When TaMoRh8 in Cmmm is calculated with DFT-r2SCAN, the longest Rh bond length in the first coordination shell is 2.744 Å.